Calculated properties

formula, symmetry, system, functional, remark, result
Ge3SSeTe, Cm, -, r²SCAN+rVV10, doubtful: it includes the strain energy of another functional's geometry, formation energy from the elements -0.14 eV per atom
stannite-type Cu2HgGeTe4, -, "Zn at the Hg position, on 1 of 4 sublattice sites", DFT-PBEsol, -, substitutional energy -0.39 eV
ordered Mg0.4Cd0.1Hg0.5Te, C2, -, PET-MAD-S 1.6 (machine-learned potential), -, formation energy from the elements -0.60 eV per atom
In2Al4As3Sb3, P1, "Sn at the As position (next to 3 Al and 1 In), on 1 of 6 sublattice sites", hybrid DFT (HSE06), -, substitutional energy 1.83 eV
ZnWO4, P2/c, "Fe substituting for Zn, 1 in 4", WC, doubtful: it includes the strain energy of another functional's geometry, substitutional energy 1.15 eV
NaCa2AgBr6, R3, "Lu at the Ca position (site 1 of 2), on 1 of 6 sublattice sites", vdW-DF-C09, doubtful: it includes the strain energy of another functional's geometry, substitutional energy 2.56 eV
Ir4Pt2Al3Co3, I4/mmm, -, DFT (r2SCAN), doubtful: it relaxed to a cell whose proportions differ from the given one's by over 8%, bulk elastic modulus 234 GPa
L12 NbRu3, Pm-3m, -, DFT (LDA), -, density of states N(E) averaged over approximately EF ± 0.4 eV 1.115 states/eV per atom
BaYCo4P4, P4/mmm, -, DFT (r2SCAN), without LO-TO splitting, maximum zone-center phonon frequency (no LO-TO splitting) 375 cm^-1
Sn5S6, C2/m, "(010) surface, 11.2 Å film", SOGGA, -, VBM depth below vacuum 4.86 eV
Pt2Fe3Si2, C2/m, -, DFT-PBEsol, -, net magnetic moment μ 0.86 μ_B/atom
Mn2IrRh2PtGa2, P-4m2, -, DFT (r2SCAN), -, density of states N(E) averaged over approximately EF ± 0.4 eV 0.221 states/eV per atom; spin polarisation in the vicinity of the Fermi level 46.88 %; largest atomic spin magnetic moment 3.858 μB